Relaxed structures from a DFT study of Na on Ga's site at the threading edge (a-type) dislocation in GaN (P63mc)

They can include metastable forms and reference structures, such as a clean host or a free molecule. Learned potentials proposed many of the starting structures, and made any amorphous part.

The defect in the dipole's cell (Ga339N340Na), relaxed in r2SCAN:
680
Lattice="27.1054 0 -0.0001 1.511 27.6512 -0.0001 0 0 10.3674" pbc="T T T"
Ga 16.184 1.617 0.001
Ga 19.519 1.558 0.001
Ga 22.863 1.606 0.001
Ga 12.814 1.773 0.001
Ga 26.253 1.756 0.001
Ga 2.559 1.936 0.001
Ga 9.424 1.95 0
Ga 4.123 4.739 0
Ga 7.865 4.758 0.001
Ga 10.528 13.129 -0.001
Ga 7.514 13.291 -0.001
Ga 15.063 15.669 0.003
Ga 26.996 15.773 0.002
Ga 12.072 15.868 0.003
Ga 2.903 15.978 0.003
Ga 9.044 16.019 0.004
Ga 5.971 16.06 0.003
Ga 19.654 18.032 0.023
Ga 22.413 18.055 0.023
Ga 16.735 18.407 0.009
Ga 25.327 18.471 0.009
Ga 13.701 18.61 0.006
Ga 1.271 18.689 0.005
Ga 4.377 18.8 0.004
Ga 7.507 18.819 0.004
Ga 10.624 18.751 0.005
Ga 18.824 21.168 0.031
Ga 23.238 21.192 0.031
Ga 15.575 21.295 0.005
Ga 26.501 21.343 0.006
Ga 2.654 21.494 0.002
Ga 9.119 21.544 0.002
Ga 12.341 21.452 0.002
Ga 5.892 21.561 0.002
Ga 21.031 23.726 0.027
Ga 17.517 23.92 0.016
Ga 24.555 23.94 0.017
Ga 14.14 24.083 0.006
Ga 27.953 24.108 0.006
Ga 4.199 24.246 0.003
Ga 10.807 24.23 0.003
Ga 7.507 24.287 0.002
Ga 19.342 26.505 0.006
Ga 22.722 26.507 0.006
Ga 15.934 26.671 0.006
Ga 26.146 26.675 0.006
Ga 2.447 26.846 0.004
Ga 12.55 26.842 0.003
Ga 5.837 26.995 0.001
Ga 9.175 26.995 0.001
N 19.523 6.995 1.948
N 22.735 7.016 1.948
N 2.095 7.361 1.95
N 17.973 9.796 1.939
N 21.077 9.76 1.93
N 24.174 9.839 1.937
N 14.904 9.954 1.942
N 11.876 10.15 1.944
N 27.212 10.052 1.937
N 3.035 10.38 1.922
N 8.942 10.424 1.924
N 5.988 10.655 1.9
N 19.52 12.545 1.916
N 22.579 12.567 1.915
N 16.501 12.703 1.926
N 25.583 12.773 1.922
N 13.508 12.921 1.943
N 1.435 13.073 1.934
N 10.532 13.142 1.939
N 4.438 13.299 1.93
N 7.526 13.32 1.931
N 18.04 15.428 1.916
N 24.029 15.471 1.915
N 15.075 15.695 1.946
N 26.981 15.793 1.942
N 12.084 15.888 1.945
N 2.889 15.998 1.941
N 9.056 16.038 1.943
N 5.97 16.076 1.942
N 19.574 18.125 1.919
N 22.487 18.143 1.919
N 16.696 18.449 1.943
N 25.361 18.507 1.941
N 13.687 18.629 1.947
N 1.283 18.703 1.945
N 4.382 18.808 1.947
N 7.51 18.827 1.948
N 10.624 18.763 1.948
N 18.594 21.168 1.944
N 23.46 21.189 1.944
N 19.52 1.529 1.966
N 16.189 1.587 1.967
N 22.859 1.571 1.966
N 12.814 1.746 1.966
N 26.253 1.724 1.965
N 2.563 1.909 1.968
N 9.42 1.927 1.969
N 5.995 2.088 1.975
N 17.878 4.271 1.958
N 21.165 4.255 1.958
N 24.476 4.327 1.959
N 14.581 4.368 1.961
N 0.735 4.491 1.962
N 11.239 4.537 1.964
N 4.17 4.708 1.972
N 7.817 4.729 1.973
N 16.317 7.065 1.951
N 25.96 7.134 1.951
N 13.117 7.213 1.954
N 9.89 7.417 1.953
N 5.212 7.8 1.951
N 6.78 7.811 1.952
N 15.501 21.304 1.955
N 26.571 21.347 1.954
N 2.675 21.488 1.955
N 9.116 21.541 1.956
N 12.32 21.452 1.955
N 5.898 21.554 1.956
N 21.031 23.649 1.997
N 17.515 23.893 1.979
N 24.556 23.908 1.978
N 14.138 24.065 1.966
N 27.955 24.084 1.965
N 4.198 24.225 1.963
N 10.809 24.213 1.964
N 7.508 24.27 1.963
N 19.349 26.465 1.976
N 22.715 26.464 1.976
N 15.939 26.639 1.97
N 26.142 26.638 1.97
N 2.444 26.814 1.967
N 12.553 26.816 1.967
N 5.832 26.968 1.968
N 9.18 26.969 1.968
N 21.036 15.293 2.128
Ga 19.912 19.931 2.494
Ga 22.146 19.948 2.494
Ga 17.848 0.682 2.594
Ga 21.193 0.68 2.594
Ga 14.467 0.833 2.595
Ga 24.589 0.829 2.595
Ga 0.892 1.003 2.595
Ga 11.081 1.008 2.595
Ga 4.31 1.173 2.592
Ga 7.68 1.176 2.592
Ga 16.213 3.441 2.592
Ga 19.519 3.383 2.592
Ga 22.832 3.424 2.591
Ga 12.877 3.591 2.592
Ga 26.189 3.566 2.592
Ga 2.486 3.753 2.596
Ga 9.496 3.773 2.596
Ga 5.995 3.971 2.597
Ga 17.906 6.121 2.589
Ga 21.135 6.103 2.588
Ga 14.682 6.217 2.59
Ga 24.376 6.174 2.588
Ga 0.532 6.331 2.589
Ga 11.447 6.382 2.59
Ga 3.819 6.535 2.591
Ga 8.174 6.559 2.593
Ga 19.52 8.841 2.585
Ga 16.399 8.911 2.591
Ga 22.649 8.861 2.585
Ga 25.759 8.975 2.59
Ga 13.324 9.061 2.592
Ga 1.699 9.19 2.593
Ga 10.291 9.252 2.596
Ga 4.61 9.558 2.588
Ga 7.377 9.575 2.589
Ga 17.981 11.639 2.573
Ga 21.057 11.603 2.561
Ga 24.129 11.681 2.572
Ga 14.95 11.8 2.586
Ga 27.146 11.897 2.583
Ga 11.948 12.002 2.591
Ga 3.004 12.201 2.59
Ga 8.973 12.245 2.592
Ga 5.987 12.411 2.592
Ga 19.519 14.366 2.585
Ga 22.566 14.387 2.584
Ga 16.5 14.533 2.574
Ga 25.581 14.601 2.572
Ga 13.522 14.767 2.592
Ga 1.439 14.9 2.592
Ga 10.528 14.972 2.594
Ga 4.447 15.101 2.595
Ga 7.506 15.123 2.595
Ga 21.037 17.062 2.588
Ga 18.059 17.228 2.572
Ga 24.013 17.271 2.572
Ga 15.131 17.531 2.592
Ga 26.937 17.619 2.592
Ga 12.116 17.72 2.593
Ga 2.861 17.816 2.594
Ga 5.952 17.894 2.594
Ga 9.052 17.859 2.594
Ga 16.986 20.26 2.596
Ga 25.08 20.311 2.597
Ga 13.86 20.455 2.588
Ga 28.221 20.521 2.589
Ga 4.307 20.631 2.591
Ga 10.693 20.59 2.591
Ga 7.504 20.653 2.592
Ga 19.16 22.931 2.606
Ga 22.905 22.95 2.606
Ga 15.762 23.127 2.59
Ga 26.318 23.164 2.591
Ga 2.564 23.315 2.592
Ga 12.433 23.282 2.591
Ga 5.865 23.386 2.592
Ga 9.144 23.374 2.592
Ga 21.031 25.562 2.597
Ga 17.596 25.731 2.599
Ga 24.475 25.743 2.599
Ga 14.203 25.901 2.595
Ga 27.888 25.917 2.595
Ga 4.17 26.065 2.593
Ga 7.507 26.113 2.593
Ga 10.835 26.055 2.593
N 17.908 6.12 4.542
N 21.128 6.105 4.541
N 14.704 6.213 4.542
N 24.353 6.174 4.54
N 0.453 6.319 4.538
N 11.531 6.366 4.541
N 3.564 6.491 4.52
N 8.436 6.513 4.522
N 19.513 8.83 4.529
N 22.646 8.85 4.528
N 16.396 8.897 4.533
N 13.338 9.043 4.535
N 25.749 8.959 4.53
N 1.664 9.168 4.528
N 10.332 9.227 4.533
N 4.539 9.543 4.501
N 7.453 9.56 4.502
N 17.957 11.614 4.512
N 21.057 11.574 4.5
N 24.152 11.656 4.511
N 14.936 11.783 4.53
N 27.159 11.881 4.526
N 11.942 11.982 4.535
N 3.004 12.197 4.521
N 8.979 12.24 4.525
N 5.989 12.377 4.512
N 19.473 14.321 4.534
N 22.615 14.344 4.533
N 16.482 14.525 4.515
N 25.602 14.595 4.513
N 13.513 14.751 4.537
N 1.448 14.894 4.531
N 10.522 14.963 4.535
N 4.454 15.088 4.529
N 7.5 15.109 4.53
N 21.039 17.032 4.527
N 18.083 17.248 4.505
N 23.992 17.292 4.505
N 15.151 17.525 4.539
N 26.918 17.618 4.536
N 12.123 17.715 4.541
N 2.854 17.813 4.538
N 5.948 17.891 4.539
N 9.05 17.854 4.54
N 20.25 19.871 4.544
N 21.81 19.883 4.543
N 28.17 20.527 4.549
N 4.29 20.639 4.548
N 10.707 20.594 4.548
N 7.503 20.659 4.548
N 17.844 0.699 4.562
N 21.196 0.699 4.561
N 14.468 0.851 4.559
N 24.586 0.851 4.558
N 0.89 1.029 4.559
N 11.083 1.028 4.559
N 4.315 1.204 4.563
N 7.675 1.204 4.563
N 19.518 3.393 4.552
N 22.83 3.438 4.552
N 16.213 3.452 4.553
N 12.884 3.602 4.553
N 26.181 3.582 4.552
N 2.474 3.764 4.56
N 9.51 3.781 4.561
N 5.997 4.027 4.573
N 17.15 20.263 4.56
N 24.918 20.316 4.56
N 13.913 20.457 4.55
N 19.212 22.944 4.579
N 22.855 22.964 4.578
N 15.786 23.136 4.56
N 26.294 23.178 4.559
N 2.553 23.333 4.556
N 12.442 23.296 4.556
N 5.862 23.402 4.554
N 9.146 23.388 4.554
N 21.031 25.585 4.574
N 17.604 25.743 4.567
N 24.466 25.758 4.567
N 14.207 25.921 4.56
N 27.883 25.941 4.56
N 4.171 26.091 4.559
N 7.506 26.134 4.558
N 10.833 26.078 4.559
Ga 4.884 7.719 5.085
Ga 7.11 7.735 5.087
Ga 21.038 15.228 5.134
Ga 19.644 18.097 5.149
Ga 22.42 18.116 5.148
Ga 16.185 1.617 5.185
Ga 19.52 1.558 5.185
Ga 22.862 1.606 5.185
Ga 12.816 1.772 5.185
Ga 26.251 1.756 5.185
Ga 2.558 1.937 5.184
Ga 9.425 1.95 5.184
Ga 5.996 2.125 5.181
Ga 17.879 4.293 5.18
Ga 21.163 4.28 5.18
Ga 14.588 4.387 5.179
Ga 24.468 4.353 5.179
Ga 0.714 4.51 5.177
Ga 11.26 4.55 5.177
Ga 4.123 4.739 5.184
Ga 7.865 4.758 5.184
Ga 19.521 7.009 5.177
Ga 22.721 7.031 5.176
Ga 16.331 7.073 5.178
Ga 25.913 7.143 5.176
Ga 13.165 7.214 5.177
Ga 1.946 7.355 5.177
Ga 10.042 7.406 5.179
Ga 17.972 9.799 5.175
Ga 21.074 9.765 5.171
Ga 24.167 9.842 5.175
Ga 14.912 9.946 5.18
Ga 27.192 10.046 5.179
Ga 11.896 10.135 5.183
Ga 3.01 10.379 5.177
Ga 8.969 10.421 5.179
Ga 5.989 10.58 5.167
Ga 19.518 12.515 5.165
Ga 22.581 12.537 5.165
Ga 16.504 12.69 5.176
Ga 25.58 12.761 5.175
Ga 13.505 12.898 5.182
Ga 1.439 13.059 5.179
Ga 10.529 13.128 5.184
Ga 4.449 13.269 5.183
Ga 7.514 13.29 5.184
Ga 18.05 15.407 5.167
Ga 24.022 15.452 5.166
Ga 15.082 15.66 5.182
Ga 26.977 15.763 5.181
Ga 12.081 15.866 5.187
Ga 2.894 15.976 5.186
Ga 9.047 16.018 5.187
Ga 5.968 16.059 5.186
Ga 16.739 18.411 5.182
Ga 25.322 18.474 5.182
Ga 13.705 18.607 5.187
Ga 1.267 18.685 5.187
Ga 10.626 18.75 5.188
Ga 4.375 18.798 5.188
Ga 7.507 18.818 5.188
Ga 18.873 21.114 5.178
Ga 23.187 21.137 5.177
Ga 15.579 21.294 5.174
Ga 26.497 21.341 5.174
Ga 2.652 21.492 5.184
Ga 9.119 21.544 5.186
Ga 12.342 21.451 5.184
Ga 5.892 21.56 5.186
Ga 21.031 23.715 5.195
Ga 17.525 23.903 5.192
Ga 24.546 23.922 5.193
Ga 14.142 24.082 5.187
Ga 27.95 24.106 5.187
Ga 4.198 24.245 5.186
Ga 10.808 24.23 5.186
Ga 7.507 24.286 5.186
Ga 19.343 26.502 5.188
Ga 22.721 26.504 5.188
Ga 15.937 26.667 5.189
Ga 26.143 26.67 5.189
Ga 2.446 26.845 5.187
Ga 12.551 26.842 5.187
Ga 5.836 26.995 5.185
Ga 9.175 26.994 5.185
N 19.52 1.527 7.149
N 22.859 1.57 7.15
N 12.816 1.744 7.15
N 26.252 1.721 7.149
N 17.878 4.27 7.142
N 21.165 4.254 7.141
N 24.476 4.326 7.142
N 14.581 4.367 7.144
N 0.735 4.49 7.146
N 11.239 4.536 7.148
N 19.521 6.993 7.131
N 22.736 7.014 7.131
N 16.318 7.065 7.134
N 25.96 7.134 7.133
N 13.117 7.214 7.138
N 2.095 7.361 7.134
N 9.89 7.417 7.136
N 5.211 7.8 7.134
N 6.78 7.812 7.135
N 17.972 9.798 7.118
N 21.077 9.752 7.114
N 24.175 9.841 7.116
N 14.905 9.956 7.127
N 27.21 10.055 7.122
N 11.877 10.15 7.128
N 3.035 10.381 7.106
N 8.942 10.424 7.108
N 5.988 10.656 7.084
N 19.528 12.513 7.082
N 22.571 12.535 7.082
N 16.51 12.707 7.118
N 25.573 12.779 7.115
N 13.511 12.922 7.126
N 1.432 13.074 7.118
N 10.534 13.143 7.123
N 4.436 13.3 7.114
N 7.526 13.32 7.115
N 21.036 15.254 7.068
N 18.044 15.439 7.086
N 24.022 15.485 7.084
N 15.088 15.693 7.125
N 26.967 15.791 7.121
N 12.089 15.888 7.128
N 2.883 15.998 7.124
N 9.058 16.038 7.126
N 5.969 16.076 7.125
N 19.604 18.101 7.074
N 22.45 18.124 7.073
N 16.716 18.448 7.126
N 25.339 18.507 7.124
N 13.696 18.63 7.13
N 1.273 18.704 7.128
N 4.378 18.807 7.131
N 7.51 18.826 7.132
N 10.627 18.763 7.132
N 18.723 21.141 7.133
N 23.338 21.164 7.131
N 15.514 21.314 7.13
N 26.56 21.356 7.13
N 2.67 21.488 7.138
N 9.117 21.54 7.139
N 12.326 21.452 7.138
N 5.897 21.554 7.139
N 14.141 24.064 7.149
N 27.952 24.083 7.149
N 4.197 24.224 7.147
N 10.811 24.212 7.147
N 7.508 24.269 7.147
N 16.189 1.585 7.15
N 2.562 1.908 7.152
N 9.421 1.926 7.152
N 5.995 2.088 7.158
N 4.17 4.708 7.155
N 7.817 4.729 7.157
N 21.031 23.647 7.177
N 17.527 23.874 7.16
N 24.544 23.889 7.16
N 19.349 26.462 7.159
N 22.714 26.461 7.159
N 15.942 26.633 7.153
N 26.139 26.632 7.153
N 2.444 26.813 7.15
N 12.554 26.815 7.15
N 5.832 26.967 7.152
N 9.18 26.968 7.152
Ga 17.847 0.681 7.778
Ga 21.194 0.68 7.778
Ga 14.469 0.83 7.778
Ga 24.587 0.826 7.778
Ga 0.891 1.002 7.779
Ga 11.082 1.007 7.779
Ga 4.31 1.173 7.776
Ga 7.68 1.175 7.776
Ga 16.213 3.44 7.775
Ga 19.519 3.382 7.775
Ga 22.833 3.423 7.775
Ga 12.877 3.59 7.776
Ga 26.189 3.565 7.775
Ga 2.486 3.752 7.78
Ga 9.496 3.773 7.78
Ga 5.995 3.97 7.78
Ga 17.905 6.119 7.773
Ga 21.135 6.102 7.771
Ga 14.682 6.217 7.773
Ga 24.377 6.172 7.772
Ga 0.532 6.331 7.772
Ga 11.447 6.382 7.774
Ga 3.818 6.536 7.774
Ga 8.174 6.559 7.777
Ga 19.517 8.838 7.768
Ga 16.4 8.911 7.774
Ga 22.652 8.858 7.768
Ga 25.758 8.975 7.774
Ga 13.325 9.062 7.777
Ga 1.698 9.191 7.778
Ga 10.292 9.252 7.78
Ga 4.609 9.559 7.773
Ga 7.377 9.576 7.773
Ga 17.986 11.636 7.779
Ga 21.057 11.587 7.764
Ga 24.123 11.678 7.778
Ga 14.953 11.802 7.774
Ga 27.142 11.9 7.772
Ga 11.95 12.003 7.776
Ga 3.001 12.203 7.775
Ga 8.974 12.246 7.776
Ga 5.986 12.412 7.775
Ga 19.503 14.33 7.756
Ga 22.582 14.352 7.756
Ga 16.511 14.535 7.784
Ga 25.568 14.605 7.783
Ga 13.529 14.769 7.776
Ga 1.431 14.903 7.776
Ga 10.531 14.973 7.777
Ga 4.444 15.102 7.778
Ga 7.506 15.124 7.778
Ga 21.036 17 7.771
Ga 18.05 17.208 7.773
Ga 24.019 17.252 7.772
Ga 15.135 17.528 7.776
Ga 26.931 17.617 7.776
Ga 12.12 17.721 7.777
Ga 2.856 17.816 7.778
Ga 5.951 17.894 7.778
Ga 9.054 17.859 7.778
Ga 16.96 20.265 7.77
Ga 25.105 20.319 7.77
Ga 13.862 20.455 7.772
Ga 28.22 20.521 7.773
Ga 4.305 20.631 7.775
Ga 10.695 20.59 7.775
Ga 7.505 20.652 7.776
Ga 19.181 22.946 7.798
Ga 22.886 22.965 7.798
Ga 15.764 23.135 7.779
Ga 26.317 23.172 7.779
Ga 2.563 23.316 7.776
Ga 12.433 23.283 7.775
Ga 5.865 23.386 7.776
Ga 9.145 23.373 7.776
Ga 21.031 25.566 7.782
Ga 17.599 25.724 7.779
Ga 24.472 25.736 7.779
Ga 14.203 25.901 7.779
Ga 27.888 25.917 7.779
Ga 4.17 26.065 7.777
Ga 7.507 26.113 7.776
Ga 10.836 26.055 7.777
Ga 19.661 19.743 7.889
Ga 22.405 19.765 7.89
N 19.296 14.214 9.591
N 22.793 14.24 9.59
N 21.041 17.158 9.606
N 17.843 0.7 9.745
N 21.196 0.701 9.745
N 14.467 0.853 9.742
N 24.588 0.854 9.741
N 0.89 1.028 9.742
N 11.082 1.028 9.743
N 4.315 1.203 9.747
N 7.675 1.204 9.747
N 19.517 3.392 9.735
N 22.831 3.437 9.735
N 16.212 3.451 9.736
N 12.882 3.601 9.737
N 26.182 3.581 9.736
N 2.475 3.763 9.744
N 9.51 3.781 9.745
N 17.907 6.116 9.726
N 21.128 6.099 9.724
N 14.701 6.208 9.726
N 24.354 6.17 9.724
N 0.456 6.315 9.721
N 11.53 6.366 9.724
N 3.564 6.491 9.704
N 8.436 6.513 9.705
N 19.514 8.819 9.712
N 22.646 8.839 9.711
N 16.388 8.883 9.716
N 25.756 8.946 9.712
N 13.337 9.042 9.719
N 1.665 9.167 9.712
N 10.332 9.227 9.716
N 4.539 9.543 9.685
N 7.453 9.56 9.686
N 17.943 11.572 9.71
N 21.056 11.565 9.7
N 24.164 11.615 9.708
N 14.933 11.782 9.714
N 27.161 11.881 9.71
N 11.941 11.982 9.719
N 3.004 12.197 9.706
N 8.978 12.239 9.708
N 5.989 12.376 9.696
N 16.439 14.537 9.714
N 25.643 14.609 9.712
N 13.496 14.754 9.719
N 1.464 14.898 9.713
N 10.515 14.964 9.717
N 4.46 15.088 9.711
N 7.5 15.109 9.713
N 18.074 17.245 9.694
N 24.002 17.291 9.693
N 15.145 17.531 9.72
N 26.925 17.625 9.717
N 12.12 17.717 9.724
N 2.857 17.815 9.721
N 5.949 17.892 9.722
N 9.049 17.854 9.723
N 20.249 19.936 9.701
N 21.814 19.949 9.701
N 17.156 20.263 9.721
N 24.915 20.318 9.72
N 13.914 20.46 9.732
N 28.17 20.531 9.731
N 4.291 20.64 9.731
N 10.707 20.595 9.731
N 7.503 20.66 9.731
N 15.786 23.136 9.747
N 26.295 23.178 9.746
N 2.554 23.334 9.739
N 12.441 23.297 9.739
N 5.863 23.403 9.737
N 9.146 23.388 9.737
N 17.6 25.751 9.746
N 24.47 25.767 9.746
N 14.206 25.921 9.743
N 27.884 25.942 9.743
N 4.172 26.091 9.742
N 7.506 26.134 9.741
N 10.833 26.078 9.743
N 5.997 4.027 9.757
N 19.207 22.97 9.764
N 22.861 22.991 9.763
N 21.031 25.59 9.757
Ga 4.884 7.719 10.268
Ga 7.11 7.735 10.27
Ga 19.507 12.529 10.337
Ga 22.59 12.553 10.337
Ga 16.511 12.693 10.346
Ga 25.571 12.765 10.345
Ga 18.067 15.373 10.344
Ga 24.004 15.419 10.343
Ga 5.996 2.124 10.365
Ga 17.879 4.29 10.364
Ga 21.163 4.276 10.364
Ga 14.586 4.385 10.363
Ga 24.469 4.35 10.363
Ga 0.716 4.508 10.361
Ga 11.259 4.55 10.361
Ga 19.522 7.003 10.36
Ga 22.72 7.025 10.359
Ga 16.327 7.065 10.362
Ga 25.917 7.135 10.359
Ga 13.165 7.213 10.36
Ga 1.947 7.355 10.36
Ga 10.042 7.406 10.363
Ga 17.967 9.778 10.362
Ga 21.074 9.76 10.354
Ga 24.172 9.821 10.362
Ga 14.913 9.945 10.361
Ga 27.19 10.046 10.36
Ga 11.897 10.136 10.366
Ga 3.01 10.38 10.36
Ga 8.969 10.421 10.363
Ga 5.989 10.579 10.351
Ga 13.506 12.901 10.364
Ga 1.437 13.062 10.361
Ga 4.449 13.27 10.365
Na 21.037 15.172 10.364
